First-principles data

Q: What does HSE06 give for KGeH3 (P21/m)?
A: The calculated band gap is 3.18 eV.

Q: What does HSEsol give for a (010) slab of ZrTiN (C2/m, monoclinic) (9.5 Å thick)?
A: The calculated band gap is 0.00 eV.

Task: estimate the r2SCAN result for a (100) slab of Ba₂CdP₂ (Cmc2₁, orthorhombic) (8.9 Å thick).
Answer: calculated band gap 0.98 eV

Task: estimate the HISS result for a (100) slab of Cs₂GeCl₅Br (I4mm, tetragonal) (7.3 Å thick).
Answer: calculated band gap 4.06 eV

Task: estimate the r²SCAN+D3(BJ)+SOC result for the (110) surface of Hf2MoPd (Fm-3m) (6.9 Å film).
Answer: calculated band gap 0.00 eV

Task: estimate the r²SCAN+SOC result for Sn₂HgS₃ (I4/mmm, tetragonal).
Answer: calculated band gap 0.00 eV

Q: What does HSE06 give for the (10-10) surface of HfMo2N3 (P6322) (4.3 Å film)?
A: The calculated band gap is 0.00 eV.

Task: estimate the PBEsol result for a (101̄0) slab of SrMg₂Au₄Al (R3̄m, rhombohedral) (5.2 Å thick).
Answer: calculated band gap 0.00 eV

Q: What does PBEsol give for a (112̄0) slab of CaTiSb₂ (R3m, rhombohedral) (8.1 Å thick)?
A: The calculated band gap is 0.00 eV.

Task: estimate the HSE06 result for a (100)-oriented film of TaWMo (thickness t ≈ 13 Å).
Answer: calculated band gap 0.00 eV

Task: estimate the HISS result for a (100) slab of Li₂SrAsH (Cmcm, orthorhombic) (8.4 Å thick).
Answer: calculated band gap 2.23 eV

Q: What does HSE06+D3(BJ) give for Hf₂VSnSe₈ (P2/m, monoclinic) (remark: not the ground state; doubtful: the cells may differ in a second way, such as a distortion that only some of them made, so their differences needn't come from the stated change)?
A: The calculated band gap is 0.36 eV.

Task: estimate the HISS result for Ta5Mo (P4/mmm).
Answer: calculated band gap 0.00 eV

Q: What does HSE06 give for IrBiO₄ (P2₁/c, monoclinic)?
A: The calculated band gap is 0.00 eV.

Q: What does HSE06 give for a (100) slab of CaCo₂Si₂ (I4/mmm, tetragonal) (7.7 Å thick)?
A: The calculated band gap is 0.00 eV.

Task: estimate the r²SCAN+SOC result for Ca₂AgPdZn (C2/c, monoclinic).
Answer: calculated band gap 0.00 eV